orthorhombic PbBi2Fe2TiO9 (Cmm2) by r2SCAN+U -> EFG V_zz (Fe) -4.74 ×10²¹ V/m², asymmetry parameter of the electric field gradient at Fe 0.47, EFG V_zz (Ti) 1.46 ×10²¹ V/m², asymmetry parameter of the electric field gradient at Ti 0.72, Ti quadrupolar coupling constant C_Q (absolute value) 8.73 MHz, highest nuclear quadrupole resonance frequency of titanium 1.77 MHz
Y3ScAs4 (P2/c) by r²SCAN -> EFG V_zz (Sc) -0.05 ×10²¹ V/m², asymmetry parameter of the electric field gradient at Sc 0.00, Sc quadrupolar coupling constant C_Q (absolute value) 0.249 MHz, highest nuclear quadrupole resonance frequency of scandium 0.053 MHz